Computed values

When the band of the wag of CH2 bonded to C and Si (one mode per cell) at the reacting site after the step O-H* + O-Si(nPr)Cl2* → (O)2Si(nPr)Cl* + HCl (earlier: Si(nPr)Cl3 binds at O-H and loses Cl as HCl) on amorphous SiO2 with 4.1 OH per nm² (1.5 nm² cell) is calculated with r2SCAN+rVV10 (remark: one small patch, and a learned potential made the glass; the product may have lower forms), the share of the assigned vibration in the band is 72 %.